Computed values

formula	space group	method	volume [Å³/atom]
HgCdTeS	I2₁2₁2₁	r2SCAN+rVV10	30
CuHg₂BS₄	I-4	r2SCAN+D4	19
MgCoO₂	P2₁/m	r2SCAN+U	9
Ni₃Fe₂(SeO₃)₆·2H₂O	P-1	r2SCAN+U	12
HfNiGe	Pnma	DFT-r2SCAN	15
Fe₅Al₃	Im-3m	DFT-r2SCAN	12
MgV₈O₂₀	Pm	r2SCAN+rVV10	12
LaZnGe2	P21/m	DFT-r2SCAN	22